DFT results

TaSi2N4 (space group P-6m2) was studied in DFT (PBE), where its ρ equals 5.45 g/cm3, its decomposition energy (negative if stable) equals 92 meV per atom, its cohesive energy per atom equals 6.46 eV per atom and its density of states at the Fermi level equals 0.31 per eV per atom.
LuZr4Tl3 (space group I4/mcm, no. 140) was studied in r2SCAN meta-GGA, where its ρ equals 10.13 g/cm3, its decomposition energy (negative if stable) equals 59 meV per atom, its cohesive energy per atom equals 4.34 eV per atom and its density of states at the Fermi level equals 0.46 per eV per atom.
As measured, ThPb (tetragonal, related to α-ThSi2, I41/amd) has a density of 12.51 g/cm³ (X-ray density, X-ray powder diffraction). ThPb (space group P6322) was studied in r2SCAN meta-GGA, where its ρ equals 11.46 g/cm3, its decomposition energy (negative if stable) equals 210 meV per atom, its cohesive energy per atom equals 4.65 eV per atom and its density of states at the Fermi level equals 0.84 per eV per atom.
ZnCN2 (space group P63/mmc, no. 194) was studied in r²SCAN+D4, where its ρ equals 4.17 g/cm3.
Within r2SCAN meta-GGA, Ti5Ga3 (space group I4/mcm) is found to have a ρ of 5.75 g/cm3, a decomposition energy (negative if stable) of -37 meV per atom, a cohesive energy per atom of 4.50 eV per atom and a density of states at the Fermi level of 0.52 per eV per atom.
Within DFT (PBE), LuIrBi (space group F-43m, no. 216) is found to have a ρ of 13.11 g/cm3, a decomposition energy (negative if stable) of 47 meV per atom, a cohesive energy per atom of 5.26 eV per atom and a density of states at the Fermi level of 0.81 per eV per atom.
Within r²SCAN+rVV10, Mn2Ni2Be (space group I4/mmm, no. 139) is found to have a ρ of 7.17 g/cm3, a decomposition energy (negative if stable) of 41 meV per atom, a cohesive energy per atom of 4.39 eV per atom and a density of states at the Fermi level of 0.65 per eV per atom.
TiCrBN (space group Cmcm, no. 63) was studied in r2SCAN meta-GGA, where its ρ equals 5.85 g/cm3, its decomposition energy (negative if stable) equals -36 meV per atom, its cohesive energy per atom equals 6.01 eV per atom and its density of states at the Fermi level equals 0.28 per eV per atom.
Within r2SCAN meta-GGA, PbMo2O7 (space group Cmc21) is found to have a ρ of 6.48 g/cm3, a decomposition energy (negative if stable) of 138 meV per atom and a cohesive energy per atom of 5.27 eV per atom.
Y2Co3Al (space group R-3m, no. 166) was studied in r2SCAN meta-GGA, where its ρ equals 6.28 g/cm3, its decomposition energy (negative if stable) equals 48 meV per atom, its cohesive energy per atom equals 4.55 eV per atom and its density of states at the Fermi level equals 0.67 per eV per atom.
Within DFT (PBE), Tl2TeCl6 (space group P21/c) is found to have a ρ of 4.07 g/cm3, a decomposition energy (negative if stable) of -40 meV per atom and a cohesive energy per atom of 2.54 eV per atom.
Within r²SCAN+rVV10, SrCaI4 (space group P2/m, no. 10) is found to have a ρ of 4.12 g/cm3, a decomposition energy (negative if stable) of 12 meV per atom and a cohesive energy per atom of 3.55 eV per atom.
romanechite-type Na2Mn5O10 was studied in r²SCAN+U, where its ρ equals 4.20 g/cm3 and its decomposition energy (negative if stable) equals 15 meV per atom.
Within r²SCAN+U, Ra2FeRuO6 (space group P63mc) is found to have a ρ of 8.18 g/cm3 and a decomposition energy (negative if stable) of -54 meV per atom.
In the lab, YCrO3 (Pnma) shows a density of 5.746 g/cm³ (perovskite, from unit-cell volume). YCrO3 (space group Pnma) was studied in PBE+U, where its ρ equals 5.59 g/cm3.
Within DFT (PBE), ZrIrSi (space group Pnma, no. 62) (spin-paired calculation) is found to have a ρ of 10.63 g/cm3, a cohesive energy per atom of 7.16 eV per atom and a density of states at the Fermi level of 0.63 per eV per atom.